At the HSE06 level, a chromium-for-boron substitution in c-boron nitride (charge -2, spin 5/2, about Td symmetry, nucleus: Cr with 4 N at 1.88 Å, part of the defect and with the most spin) shows a net spin on the atom (in its Voronoi cell) of 3.673 electrons, a net s spin on the atom (in its PAW sphere) of 0.030 electrons, a net p spin on the atom (in its PAW sphere) of 0.158 electrons and a net d spin on the atom (in its PAW sphere) of 3.483 electrons. At the r2SCAN on HSE06 geometries level, Zn on Sn's site in rutile SnO2 (P42/mnm) (charge 0, spin 1, about C2v symmetry, nucleus: Sn with 6 O at 2.01 to 2.14 Å, 2.14 Å from the atom with the most spin, mean of 2 alike) (remark: a lower, rearranged state exists) shows a net spin on the atom (in its Voronoi cell) of -0.007 electrons. At the HSE06 level, a complex of substitutional indium and substitutional sulfur in diamond cubic silicon (No. 227) (charge 0, spin 1/2, about C3v symmetry, nucleus: In with 3 Si at 2.52 Å and 1 S at 2.69 Å, part of the defect, 3.99 Å from the atom with the most spin) (remark: probably depends on the cell's size) shows a net spin on the atom (in its Voronoi cell) of 0.018 electrons, a net s spin on the atom (in its PAW sphere) of 0.001 electrons and a net p spin on the atom (in its PAW sphere) of 0.010 electrons. According to HSE06, a complex of an aluminum-for-hafnium substitution and a gallium-for-hafnium substitution in HZO (No. 7) (polar orthorhombic phase, Hf and Zr in alternate (001) planes, charge -1, spin 1/2, about C1 symmetry, nucleus: Zr with 7 O at 2.02 to 2.31 Å, 2.22 Å from the atom with the most spin) (remark: this charge is never the stable one) has a net spin on the atom (in its Voronoi cell) of -0.008 electrons, a net s spin on the atom (in its PAW sphere) of -0.002 electrons and a net d spin on the atom (in its PAW sphere) of -0.006 electrons. At the r2SCAN on HSE06 geometries level, a complex of a fluorine-for-carbon substitution and a vanadium-for-silicon substitution in 4H-silicon carbide (No. 186) (4H polytype, charge -1, spin 3/2, on the hexagonal site of Si and the quasi-cubic site of C, about Cs symmetry, nucleus: C with 4 Si at 1.88 to 1.93 Å, 3.45 Å from the atom with the most spin, mean of 2 alike) shows a net spin on the atom (in its Voronoi cell) of 0.046 electrons. According to DD-PBE0 on HSE06 geometries, titanium at an interstitial site in zinc-blende gallium arsenide (charge +2, spin 1, about C3v symmetry, nucleus: Ti with 4 Ga at 2.66 to 2.71 Å and 6 As at 2.79 to 2.87 Å, part of the defect and with the most spin) has a net spin on the atom (in its Voronoi cell) of 1.530 electrons. At the DD-PBE0 on HSE06 geometries level, N on O's site next to a vacancy of La in hexagonal La2O3 (P-3m1) (charge -3, spin 1/2, on the O site with 6 La at a mean 2.73 Å, about C1 symmetry, nucleus: La with 6 O at 2.37 to 2.78 Å and 1 N at 2.42 Å, 2.42 Å from the atom with the most spin) shows a net spin on the atom (in its Voronoi cell) of 0.059 electrons. According to PBEsol on HSE06 geometries, a complex of a carbon-for-phosphorus substitution and a cadmium-for-indium substitution in zinc-blende indium phosphide (charge -1, spin 1/2, about C3v symmetry, nucleus: Cd with 3 P at 2.56 Å and 1 C at 2.67 Å, part of the defect, 2.67 Å from the atom with the most spin) has a net spin on the atom (in its Voronoi cell) of 0.049 electrons. At the HSE06 level, an osmium-for-titanium substitution in antiferrodistortive strontium titanate (charge +1, spin 3/2, about C1 symmetry, nucleus: Ti with 6 O at 1.87 to 2.04 Å, 3.93 Å from the atom with the most spin, mean of 3 alike) (remark: some of the distortion may be the host's own) shows a net spin on the atom (in its Voronoi cell) of 0.009 electrons, a net p spin on the atom (in its PAW sphere) of -0.001 electrons and a net d spin on the atom (in its PAW sphere) of 0.008 electrons. At the r2SCAN on HSE06 geometries level, a complex of a lithium-for-magnesium substitution and a nitrogen-for-oxygen substitution in rock-salt magnesium oxide (charge 0, spin 1, about C2v symmetry, nucleus: Mg with 5 O at 2.03 to 2.12 Å and 1 N at 2.19 Å, 2.19 Å from the atom with the most spin, mean of 4 alike) shows a net spin on the atom (in its Voronoi cell) of 0.005 electrons. According to r2SCAN on HSE06 geometries, a complex of a scandium-for-hafnium substitution and a silicon-for-hafnium substitution in monoclinic hafnium oxide (charge -2, spin 1/2, about C1 symmetry, nucleus: Hf with 7 O at 2.03 to 2.25 Å, 3.44 Å from the atom with the most spin) has a net spin on the atom (in its Voronoi cell) of 0.010 electrons. At the DD-PBE0 on HSE06 geometries level, Bi on Y's site in cubic Y2O3 (Ia-3) (charge +1, spin 1/2, on the Y site with 6 O at a mean 2.28 Å, about S6 symmetry, nucleus: Bi with 6 O at 2.25 to 2.26 Å, part of the defect and with the most spin) (remark: this charge is never the stable one) shows a net spin on the atom (in its Voronoi cell) of 0.184 electrons. According to HSE06, a complex of an aluminum-for-silicon substitution and an aluminum-for-silicon substitution in β-silicon nitride (charge -1, spin 1/2, about Cs symmetry, nucleus: Si with 4 N at 1.72 to 1.73 Å, 1.73 Å from the atom with the most spin) has a net spin on the atom (in its Voronoi cell) of 0.006 electrons, a net s spin on the atom (in its PAW sphere) of -0.003 electrons, a net p spin on the atom (in its PAW sphere) of -0.007 electrons and a net d spin on the atom (in its PAW sphere) of 0.008 electrons. At the r2SCAN on HSE06 geometries level, an osmium-for-zirconium substitution in baddeleyite (zirconia) (charge 0, spin 1, about C1 symmetry, nucleus: Zr with 7 O at 2.05 to 2.26 Å, 3.19 Å from the atom with the most spin) shows a net spin on the atom (in its Voronoi cell) of 0.003 electrons. According to PBEsol on HSE06 geometries, a silver-for-titanium substitution in rutile (titanium dioxide) (charge -2, spin 1/2, about C2h symmetry, nucleus: Ti with 6 O at 1.85 to 2.00 Å, 3.58 Å from the atom with the most spin, mean of 4 alike) has a net spin on the atom (in its Voronoi cell) of 0.009 electrons. At the DD-PBE0 on HSE06 geometries level, Si on Ge's site next to interstitial H in diamond-cubic Ge (Fd-3m) (at the measured lattice, charge 0, spin 1/2, about C3v symmetry, nucleus: Si with 1 H at 1.59 Å and 3 Ge at 2.37 to 2.38 Å, part of the defect, 3.32 Å from the atom with the most spin) (remark: this charge is never the stable one; probably depends on the cell's size) shows a net spin on the atom (in its Voronoi cell) of 0.078 electrons. According to HSE06, a silver-for-silicon substitution in zinc-blende GeSi (No. 216) (an ordered alloy, charge -2, spin 1/2, about C1 symmetry, nucleus: Ag with 4 Ge at 2.44 to 2.49 Å, part of the defect, 2.49 Å from the atom with the most spin) has a net spin on the atom (in its Voronoi cell) of 0.154 electrons, a net s spin on the atom (in its PAW sphere) of -0.001 electrons, a net p spin on the atom (in its PAW sphere) of 0.021 electrons and a net d spin on the atom (in its PAW sphere) of 0.048 electrons. According to DD-PBE0 on HSE06 geometries, a complex of a calcium-for-aluminum substitution and a gallium-for-aluminum substitution in 2H-aluminum nitride (charge +1, spin 1, about C1 symmetry, nucleus: Ca with 5 N at 2.16 to 2.86 Å, part of the defect, 2.22 Å from the atom with the most spin) has a net spin on the atom (in its Voronoi cell) of 0.099 electrons. According to r2SCAN on HSE06 geometries, a complex of substitutional beryllium and substitutional beryllium in carbon (No. 227) (charge +1, spin 1/2, about Cs symmetry, nucleus: C with 3 C at 1.50 to 1.57 Å and 1 Be at 1.60 Å, 4.06 Å from the atom with the most spin) has a net spin on the atom (in its Voronoi cell) of 0.074 electrons. According to DD-PBE0 on HSE06 geometries, a manganese-for-hafnium substitution in hafnon (hafnium silicate) (charge +2, spin 5/2, about Cs symmetry, nucleus: Hf with 8 O at 2.07 to 2.34 Å, 3.37 Å from the atom with the most spin) has a net spin on the atom (in its Voronoi cell) of 0.001 electrons. At the DD-PBE0 on HSE06 geometries level, a complex of a silicon-for-gallium substitution and a gallium vacancy in zinc-blende gallium phosphide (No. 216) (charge -1, spin 1/2, about C1 symmetry, nucleus: P with 4 Ga at 2.36 to 2.40 Å, 3.84 Å from the atom with the most spin) shows a net spin on the atom (in its Voronoi cell) of 0.044 electrons. According to DD-PBE0 on HSE06 geometries, Cr on Si's site in Si2N2O (Cmc21) (charge +1, spin 1/2, about C1 symmetry, nucleus: Si with 1 O at 1.61 Å and 3 N at 1.71 to 1.75 Å, 3.12 Å from the atom with the most spin) has a net spin on the atom (in its Voronoi cell) of 0.007 electrons. At the r2SCAN on HSE06 geometries level, Ti on Ge's site in alpha-quartz GeO2 (P3121) (charge +1, spin 1/2, about C1 symmetry, nucleus: Ti with 4 O at 1.76 to 1.99 Å, part of the defect, 1.99 Å from the atom with the most spin) (remark: a lower, rearranged state exists) shows a net spin on the atom (in its Voronoi cell) of -0.044 electrons. At the r2SCAN on HSE06 geometries level, a complex of an aluminum-for-silicon substitution and potassium at an interstitial site in low quartz (silica) (charge +1, spin 1/2, about C1 symmetry, nucleus: Si with 4 O at 1.60 to 1.63 Å, 3.47 Å from the atom with the most spin) (remark: HSE06, which gave the structure, may spread the hole too far) shows a net spin on the atom (in its Voronoi cell) of -0.002 electrons.